With r2SCAN meta-GGA, we obtain for ZrPbS3 (space group Pnma) a modulus of rigidity (G) of 36 GPa and a Young modulus of 93 GPa. Calculations on Fe4SrBaO8 (space group P312) with r²SCAN+U yield a calculated bandgap energy of 3.4 eV.